First-principles data

Within PET-MAD-S 1.6 (machine-learned potential), trigonal Sn2Si6C7Ge in P3m1 (+2.4% biaxial strain in the (0001) plane) is found to have a mean atomic volume of 13.3 A^3/atom.

An ultrathin sheet of InP was studied in DFT-PBEsol (remark: doubtful), where its D(EF) equals 0.168 states/eV per atom.